First-principles data

SiGeO₄ (ATO framework) with 10 CF₂ linkages; r2SCAN-D4; bulk modulus: 44.7 GPa; volumetric mass density: 2.78 g/cc
−2%-strained (111)-oriented diamond with a mixed 2:1 hydrogen/bromine termination; PBEsol (remark: counted from the hydrogen-terminated face); Δ(surface stress): -1.01 N/m